First-principles data

With PW6B95-D3(BJ)//ωB97X-D3(BJ), we obtain for the gas-phase oxygen transfer PtCl2(CO)2 + N2O → PtOCl2(CO)2 + N2 (remark: the same calculation in ωB97M-V missed its lab check on transition metals' reaction enthalpies; a species has a lower, rearranged form; strong spin-orbit coupling is left out) a reaction enthalpy at 298 K of 166.7 kJ/mol.

Calculations on the gas-phase dissociative ionization e⁻ + BCl2(iPr-amd) → BCl2⁺ + iPr-amd + 2 e⁻ (iPr-amd: N,N'-diisopropylacetamidinato) with B2GP-PLYP-D3(BJ)//ωB97X-D3(BJ) (remark: not checked against measurements) yield a thermochemical threshold energy at 0 K of 12.78 eV.

Calculations on an In atom (bonded to 5 O; to 6 O without the defect; 2.67 Å from the defect) at an O vacancy (charge +2; the missing O was bonded to 2 In and 2 Zn; nearest metals Zn at 2.3 Å, Zn at 2.3 Å, In at 2.7 Å, In at 3.0 Å and Zn at 3.0 Å) in a-InZnO (In:Zn = 1:2) with LAK on r²SCAN geometries (remark: such values missed their lab check, which had only other elements; a learned potential made the glass) yield a quadrupole coupling C_Q of ¹¹⁵In of 203 MHz.

With DLPNO-CCSD(T)/CBS//B3LYP-D4 plus ωB97M-V/SMD solvation, we obtain for the aqueous-phase F⁻ attack that cleaves the Si–N bond of the SiN_x model cluster Si(NH2)2(OH)-NH2 (3 additional explicit water molecules, 1 M etchant, associative mechanism) (remark: this method missed its lab check) a Gibbs energy of the fourth intermediate relative to the separated reactants (adduct, 25 °C) of 32.5 kJ/mol and a Gibbs energy of the fifth intermediate relative to the separated reactants (adduct, 25 °C) of 33.5 kJ/mol.

Calculations on an O atom (bonded to 3 In at 2.05 to 2.14 Å) in a-InGaO (In:Ga = 2:1) (defect-free quenched configuration #7) with r2SCAN (remark: such values missed their lab check; a learned potential made the glass) yield a quadrupole coupling C_Q of ¹⁷O of 4.78 MHz and a field-gradient asymmetry η of 0.48.

With RPBE//r²SCAN+rVV10, we obtain for the etch step (*Br)2(*O)2(*OH)Zn → the surface without it + ZnBr2(g) (ZnBr2 leaving; once the site has reacted with 2 HBr) on bare wz-ZnO(10-10) (simulation cell with a 1.34 nm² cross-section parallel to the surface) (remark: not checked against measurements; it's only for a move to another site) a reaction energy (to the adsorbed products, before desorption) of -0.13 eV.

With RPBE, we obtain for Ru substituting for Si at the (114)[1-10] symmetric tilt grain boundary in C11b WSi2 (one solute atom per 0.82 nm²) (remark: not checked against measurements; the fracture surfaces are metastable) a Rice-Wang change in the work of separation per solute atom (negative if embrittling) (solute at its most stable site on either fracture surface) of 1.06 eV.

With LAK on r²SCAN geometries, we obtain for a Ga atom (bonded to 5 O; 3.92 Å from the defect) at interstitial H (charge -1; as a hydroxyl; nearest metals Ga at 2.5 Å, Ga at 2.5 Å, Ga at 2.6 Å, Ga at 3.0 Å and Ga at 3.1 Å) in amorphous Ga-Zn oxide (Ga:Zn = 2:1) (remark: such values missed their lab check; a learned potential made the glass; metals trap two of the electrons; includes a lasting rearrangement of the glass) a quadrupole coupling C_Q of ⁷¹Ga of 10.9 MHz.

With r²SCAN+rVV10, we obtain for the reaction SiCl3* → SiCl2* + Cl* (further dissociation; following Si2Cl6 → SiCl3* + SiCl3*; the grafted Si is bonded to one O of the surface; SiCl3 = trichlorosilyl) on bare anatase TiO2(101) (1.16 nm² cell) (remark: other bonds change too; the initial surface has a lower form) a zero-point correction to the reaction energy of 0.05 eV.

With r²SCAN+rVV10, we obtain for the band of the O-H stretch of weakly hydrogen-bonded OH bonded to two Zn (one mode per cell) at the reacting site after the step O-H* + MoO2Cl2 → O-MoO2Cl* + HCl on amorphous InGaZnO4 with 6.9 OH/nm² (cell covering 1.2 square nanometres) (remark: such values missed their lab check in r2SCAN+rVV10; one small patch, and a learned potential made the glass; the product may have lower forms) a harmonic wavenumber of 3713 cm-1 and a harmonic wavenumber with D in place of H of 2704 cm-1.

Calculations on B bound to the V vacancy in VC (space group Fm-3m, No. 225) with RPBE on rescaled r²SCAN geometries (remark: not checked against measurements; run without spin, though r2SCAN would give the crystal moments; the lone vacancy reconstructs, with host C displaced off the lattice sites) yield a log10 of the vacancies per host atom needed to trap half of the B (100 °C) of -29.1, a log10 of the vacancies per host atom needed to trap half of the B (400 °C) of -16.3 and a log10 of the vacancies per host atom needed to trap half of the B (800 °C) of -10.4.

With HSE06 ΔSCF on r²SCAN geometries, we obtain for a scandium-for-gallium substitution in cubic GaSb (charge 0, atom: Sb with 3 Ga at 2.64 to 2.65 Å and 1 Sc at 2.81 Å, 2.8 Å from the defect) (remark: such values missed their lab check, which had only other elements; one k-point can split like atoms by about 0.3 eV) a core-level Sb 3d binding-energy shift (relative to the perfect crystal) of -0.28 eV.

Calculations on the band of the O-H stretch of hydrogen-bonded OH bonded to two Al (one mode per cell) at the reacting site after the step O-H* + SiH3(NSi2H6) → O-SiH3* + disilazane on OH-terminated α-Al2O3(0001) with 15.3 bridging OH nm⁻² (cell covering 1.4 square nanometres) with r²SCAN+rVV10 (remark: such values missed their lab check in r2SCAN+rVV10; the product may have lower forms) yield a harmonic wavenumber of 3776 cm-1 and a harmonic wavenumber with D in place of H of 2749 cm-1.

With r2SCAN, we obtain for an In atom (bonded to 6 O; 2.75 Å from the defect) (the lower in coupling of 2 such) at interstitial H (charge -1; as a hydroxyl; nearest metals In at 2.4 Å, In at 2.7 Å, In at 2.7 Å, In at 2.8 Å and Zn at 2.8 Å) in a-InZnO (In:Zn = 2:1) (remark: such values missed their lab check, which had only other elements; a learned potential made the glass; the structure isn't a minimum in HSE06; it may ionize in a larger cell; metals trap two of the electrons, and in HSE06 such forms are almost never as stable as charge +1) a quadrupole coupling C_Q of ¹¹⁵In of -174 MHz and a field-gradient asymmetry η of 0.53.

With HSE06 on r²SCAN geometries, we obtain for an O atom (bonded to 2 Ga and 1 Zn at 1.79 to 1.96 Å) in amorphous In-Ga-Zn-O (In:Ga:Zn = 1:4:1) (defect-free quenched configuration #7) (remark: such values missed their lab check; a learned potential made the glass) a quadrupole coupling C_Q of ¹⁷O of 5.37 MHz.

Calculations on the reaction Si-C + CH3OH → Si-OCH3 + H-C of one molecule with one Si-C bond in amorphous SiC:H with a hydrogen content of 42 at.% (simulation cell Si40C44H60) (at one 1.88 Å bond picked as typical, with the attacked Si bonded to 3 C and 1 Si, and the leaving C to 2 H and 2 Si at angles of 101°, 113° and 116° to the bond, in the product) with r²SCAN+rVV10 (remark: the glass is a bond-switching model) yield a distance from the attacked Si to the leaving C of 4.02 Å, a distance from the attacked Si to the molecule's O of 1.65 Å, a distance from the molecule's O to the transferred H of 2.37 Å and a distance from the leaving C to the transferred H of 1.08 Å.